Calculations on wurtzite-structure GaN containing 4.17 at.% beryllium and 4.17 at.% germanium relative to total cations (stress-free, one quasi-random Ga44Be2Ge2N48 cell, single domain) with PBEsol (remark: the same calculation in r2SCAN+rVV10 missed its lab check) yield a d33 piezoelectric coefficient of 2.5 pm/V, a d31 piezoelectric coefficient of -1.4 pm/V, a d15 piezoelectric coefficient of -2.9 pm/V and an effective piezoelectric coefficient d33,f of a clamped film along c of 1.85 pm/V.